Computed values

Q: What does r2SCAN give for CaAuAs (F-43m, no. 216) (temperature: 300)?
A: The undoped Seebeck coefficient at room temperature on which both scattering models agree is 0 μV/K.

Q: What does r2SCAN give for KLiZn2Bi2 (P-3m1, no. 164) (temperature: 300)?
A: The undoped Seebeck coefficient at room temperature on which both scattering models agree is 0 μV/K.

Task: estimate the r2SCAN result for LiTb3SnTe3 (Pm-3m) (temperature: 300).
Answer: undoped Seebeck coefficient at room temperature on which both scattering models agree -7 μV/K

Q: What does r2SCAN give for La4AsP3 (Pm-3m, no. 221) (temperature: 300)?
A: The undoped Seebeck coefficient at room temperature on which both scattering models agree is -91 μV/K.